{"formula": "Fe₂Mn", "sg": "Immm", "xc": "DFT-r2SCAN", "free-carrier plasma frequency [eV]": 3.45, "√⟨v_F²⟩ [×10⁵ m/s]": 2.85, "ρ0 × λ [×10⁻¹⁶ Ω m²]": 13.4, "lowest plasma frequency ωp [eV]": 2.68, "ħω_p (max) [eV]": 3.82, "resistivity × MFP along the best axis [×10⁻¹⁶ Ω m²]": 11.5}
{"formula": "Ti₃NbV₂P₆O₂₄", "sg": "R3", "xc": "r2SCAN+U", "electron effective mass along the c axis [m_e]": 30}
{"formula": "Bi4In2S9", "sg": "P-3c1", "xc": "DFT-HSE06", "calculated band gap [eV]": 1.26}
{"formula": "AlGaCdS₄", "sg": "I4̄", "xc": "DFT-r2SCAN", "conduction-band density-of-states effective mass [m_e]": 0.27, "effective conduction band density of states (300 K) [cm^-3]": 3.5e+18, "energy distance from the lowest conduction band to the next [eV]": 0.69, "hole eff. mass [m_e]": 1.6, "density of states effective mass of holes [m_e]": 3.0, "effective valence band density of states (300 K) [cm^-3]": 1.3e+20}
{"formula": "CuNi₆Fe₅", "sg": "Cmmm", "xc": "DFT-r2SCAN", "free-carrier plasma frequency [eV]": 5.88, "√⟨v_F²⟩ [×10⁵ m/s]": 5.04, "ρ0 × λ [×10⁻¹⁶ Ω m²]": 10.4, "lowest plasma frequency ωp [eV]": 5.78, "ħω_p (max) [eV]": 5.98, "resistivity × MFP along the best axis [×10⁻¹⁶ Ω m²]": 8.91}
{"formula": "La2CdRhO6", "sg": "P21/c", "xc": "DFT-r2SCAN", "opposite-spin valence band edge below the VBM [eV]": 0.24, "onset of opposite-spin states above the bottom of the conduction band [eV]": 1.67}
{"formula": "YPt2GaSi", "sg": "P4/nmm", "xc": "DFT-r2SCAN", "N(EF) including spin-orbit coupling [per eV per atom]": 0.49}
{"formula": "Cr₃ZrGe₂", "sg": "P6₃/mmc", "xc": "DFT-r2SCAN", "σ_abs/V for a small spherical nanoparticle in water at λ = 400–700 nm [μm²/μm³]": 12, "σ_abs/V for a small spherical nanoparticle in water at λ = 700–1350 nm [μm²/μm³]": 3.6}